Formula & Space group & Functional & Volume [Å³/atom] \\
\hline
In2CS & R3m & DFT-PBEsol & 20.5 \\